We ran transition-state theory on r²SCAN+rVV10 on a single zirconium atom on the (111) face of aluminum (remark: this method missed its lab check on barriers; only a scale, as the barrier is under 3 kT) and found that its surface-diffusion hop rate per path, lowest-barrier direction, 250 °C is 1.3e+11 s⁻¹ and its surface-diffusion hop rate per path, lowest-barrier direction, 400 °C is 2.3e+11 s⁻¹.